DFT results

crystal; system; method; remark; ¹⁴N isotropic hyperfine coupling constant [MHz]; ¹⁴N anisotropic hyperfine constant b (A∥ = a + 2b) [MHz]; ¹⁴N nuclear quadrupole coupling constant [MHz]; quadrupole asymmetry parameter; local spin population from Voronoi analysis [electrons]; atomic s spin population ρs (PAW sphere) [electrons]
GaN (gallium(III) nitride); Be_Ga-V_N complex, charge +1, spin 1/2, about C3v symmetry, nucleus: N with 4 Ga at 1.91 to 1.97 Å, 1.91 Å from the atom with the most spin, mean of 3 alike; HSE06; this charge is never the stable one; 7.45; 2.00; 0.60; 0.47; 0.039; 0.003